Computed values

With r2SCAN+rVV10, we obtain for BaSrPdAl (#160) a mean atomic volume of 36.0 Å3/atom.
With r²SCAN, we obtain for MnFeAlSi (#47) a total magnetic moment per atom of 0.00 μB/atom.
Calculations on SrPdPtBi2 (#11) with r2SCAN+rVV10 yield a formation energy from the elements of -0.62 eV/atom.
Calculations on K3Mg2HgF9 (P-3m1) with r²SCAN yield a computed minimum direct band gap of 4.23 eV and a computed band-gap energy (incl. SOC) of 4.04 eV.
Calculations on SrRh2Bi2 (P21/m) with r²SCAN (remark: metallic, and in good metals electrons carry most of the heat) yield a Pugh ratio (K/G) of 6.35, a longitudinal sound velocity of 3.26 km/s, a transverse sound velocity of 1.18 km/s, an average acoustic velocity of 1.34 km/s, a Debye temperature of 138 K and a κ_min of 0.37 W/(m·K).
With r2SCAN+rVV10, we obtain for Rb4Y3SbS8 (#166) an energy separation between the two highest valence bands of 0.92 eV.
Calculations on PdZn3 (#59) with r²SCAN yield a wavelength of the dip in reflectivity of 440 nm and a reflectivity at the bottom of the spectral dip of 40 %.
With r²SCAN, we obtain for PtTl2 (#140) a Vzz(Tl) of -29.4 ×10²¹ V/m² and an asymmetry parameter of the electric field gradient at Tl of 0.33.